We ran a learned potential, quasi-harmonic to first order, on a structure that the potential relaxed and DFT didn't on SnSc₂S₅ in C2/m and found that its mean linear thermal expansion at 300 K by a learned potential is 13.0 10⁻⁶/K, its mean linear thermal expansion from 300 to 1000 K by a learned potential is 13.7 10⁻⁶/K, its mean Grüneisen parameter at 300 K by a learned potential is 1.06 and its thermal pressure coefficient at 300 K by a learned potential is 1.79 MPa/K.